Computed values

| crystal | space group | system | functional | remark | result |
|---|---|---|---|---|---|
| rock-salt ScS | - | (001) biaxial strain, ε = +1% | DFT (PBEsol) | - | min. optical phonon freq. at Γ (imag. as negative) 304.8 cm^-1 |
| Ta2ZrC3 | P-3m1, no. 164 | under uniaxial strain of +2.4% in the [0001] direction | DFT (PBEsol) | - | volume per atom 12 A^3/atom |
| MnFePdNi5 | Immm | +2.4% biaxial strain in the (010) plane | MACE-MPA-0 (machine-learned potential) | - | volume per atom 12 A^3/atom |
| SnTi2SrO6 | P4/mmm, no. 123 | - | MACE-MPA-0 (machine-learned potential) | without LO-TO splitting | highest optical phonon frequency at Γ 684 cm^-1 |
| AlGaNSb | R3m, no. 160 | - | MACE-MPA-0 (machine-learned potential) | doubtful: it relaxed to a cell whose proportions differ from the given one's by over 8% | volume per atom 19 A^3/atom |
| GeSi2N4 | P2_1/m, no. 11 | (001) biaxial strain, ε = +2% | GFN1-xTB (tight binding) | - | direction-averaged hole mass mh (harmonic mean) 2.095 mₑ; E(ε) − E(0) 8.723 meV atom⁻¹; mean in-plane stress σ∥ (positive = tensile) 5.812 GPa |
| Ba2TiRuO6 | Fm-3m | - | r2SCAN meta-GGA | - | total DOS at the Fermi energy 0.223 states/eV per atom; spin polarization near the Fermi level -100 %; largest atomic spin magnetic moment 1.138 Bohr magnetons |
| In6P5As | Cm, no. 8 | under uniaxial strain of +1% in the [001] direction | DFT (PBEsol) | - | average electron effective mass 0.03 mₑ |